anisotropic Eliashberg theory in r²SCAN gives trigonal CuNb2CS2 (space group P3m1, no. 156) a r2SCAN superconducting critical temperature from the anisotropic Eliashberg equations with any spin–orbit coupling (SOC) correction applied of 3.2 K.
r2SCAN predicts that tetragonal OsAl3(110) (space group P4_2/mnm, no. 136) has a surface energy per unit area of 1.9 J m-2.